MoO2Cl2 on the bare GaN(10-10) surface (coverage 1.01 per nm², intact) was studied in r2SCAN+rVV10 (remark: partly dissociated, with a bond stretched by over 18%; at best metastable, as a reacted form is lower in r2SCAN+rVV10), where its shortest bond from adsorbate Cl to surface Ga equals 2.27 Å, its shortest bond from adsorbate Mo to surface N equals 1.95 Å, its shortest bond from adsorbate O to surface Ga equals 1.91 Å, its largest change in Mo-Cl bond length on adsorption equals 0.461 Å and its largest change in Mo-O bond length on adsorption equals 0.129 Å.